Simulation summary

## hydroxylated α-cristobalite SiO2(101) (single silanols, 4.9 OH/nm²), band of the bend of OH bonded to Si (mixed with the Si-O stretch of OH bonded to Si; motion of the slab's own bonds; the higher in wavenumber of 2 such; one mode per cell) at the reacting site before the step O-HfCl3* + Me2NNH2 → O-HfCl2(NHNMe2)* + HCl (earlier: HfCl4 binds at O-H and loses Cl as HCl), 1.6 nm² per periodic cell
PBEsol results
remark: not checked against measurements
infrared intensity (per cell, field normal to the surface): 1.5 km/mol